Calculated properties

- (111̄) Gd₂₄YGa₇O₄₈ surface (Cm): r2SCAN meta-GGA (remark: may be polar) surface energy γ 1.29 J/m^2
- RbCuPtSe₅ (P2₁/m): r²SCAN+rVV10 calculated Eg 1.23 eV
- Ca2Ni7 (R-3m): r2SCAN meta-GGA E_form -0.10 eV/atom
- Pd₁₃Ga₅ (C2/m): r2SCAN meta-GGA bulk modulus B 170 GPa
- Cd₅Te₄Se (P3m1): r²SCAN+rVV10 E_form -0.55 eV/atom
- In₇VAs₈S₃₂ (I4̄): r²SCAN+rVV10 shear modulus of elasticity 12 GPa, elastic modulus 30 GPa
- Ba3Ir2Zn7 (I4/mmm): r²SCAN+rVV10 E_form -0.27 eV/atom
- (110) Ca₂NiCoSi₄O₁₂ surface (C2): r²SCAN+U cation-site NH₃ adsorption energy -1.27 eV
- Cd₂AuAlS₄ (I4̄2m): r2SCAN meta-GGA density 5.21 g/cm3, decomposition energy ΔEd (compound minus competing phases) 69 meV/atom, E_coh 3.38 eV/atom
- Ag₂ZnSnSe₃S (Cm): r²SCAN+rVV10 E_form -0.41 eV/atom
- (011̄1) δ-Pd₂Al₃ surface, slab: large: BEEF-vdW, on RPBE's structures ΔE_ads of H* (DFT, BEEF-vdW) 0.164 eV, ΔE_CO* (BEEF-vdW) -0.53 eV, BEEF-vdW adsorption energy of H relative to that of CO 0.69 eV
- Y₂Pd₃Ga₄ (Cmce): r2SCAN meta-GGA bulk modulus B 114 GPa